| Compound | Case | Theory | Remark | Result |
|---|---|---|---|---|
| amorphous In-Ga-Zn oxide (In:Ga:Zn = 1:1:2) | O atom (bonded to 2 In and 1 Zn; 2.76 Å from the defect) at interstitial H (charge -1; as a hydroxyl; nearest metals Zn at 2.5 Å, Zn at 2.5 Å, Zn at 2.7 Å, Ga at 2.8 Å and In at 3.1 Å) | HSE06 on r²SCAN geometries | such values missed their lab check; a learned potential made the glass; it may ionize in a larger cell; metals trap two of the electrons, and in HSE06 such forms are almost never as stable as charge +1; includes a lasting rearrangement of the glass | ¹⁷O C_Q 4.28 MHz |
| amorphous In-Ga oxide (In:Ga = 1:2) | O atom (bonded to 1 In and 2 Ga; 3.23 Å from the defect) (the lower in coupling of 2 such) at an O vacancy (charge 0; the missing O was bonded to 3 Ga; nearest metals Ga at 1.5 Å, Ga at 1.6 Å, Ga at 2.6 Å, In at 3.1 Å and Ga at 3.4 Å) | r2SCAN meta-GGA | such values missed their lab check; a learned potential made the glass | ¹⁷O C_Q 4.34 MHz; η (EFG) 0.67 |
| amorphous indium gallium zinc oxide with an atomic ratio of In:Ga:Zn = 10:1:1 | O atom (bonded to 3 In and 1 Zn; 2.63 Å from the defect) at an O vacancy holding one H (charge -1; as H on metal; the missing O was bonded to 4 In; nearest metals In at 1.7 Å, In at 1.9 Å, In at 2.6 Å, In at 2.6 Å and In at 4.0 Å) | r2SCAN meta-GGA | such values missed their lab check; a learned potential made the glass; it may ionize in a larger cell; metals trap two of the electrons, and in HSE06 such forms are almost never as stable as charge +1 | ¹⁷O C_Q -3.72 MHz; η (EFG) 0.53 |
| amorphous InGaO_x (In/Ga = 2/1) | O atom (bonded to 3 In; to 3 In and 1 Ga without the defect; 3.66 Å from the defect) at interstitial H (charge -1; as H on metal; nearest metals In at 2.0 Å, In at 2.0 Å, Ga at 3.0 Å, Ga at 3.2 Å and In at 3.5 Å) | r2SCAN meta-GGA | such values missed their lab check; a learned potential made the glass; usually not the lowest form at this charge; includes a lasting rearrangement of the glass; the sign means little, as η is near 1 | ¹⁷O C_Q 2.86 MHz; η (EFG) 0.94 |